Simulation summary

1. (10-10)-oriented MoW2 surface (P-3m1), 15.4 Å slab: PBE work function Φ 3.84 eV